Computed values

Calculations on Ba$_{4}$Sr$_{3}$LaO$_{8}$ (I4/mmm) with r2SCAN+rVV10 yield a surface energy γ of the lowest-energy face in its most stable termination of 0.49 J/m².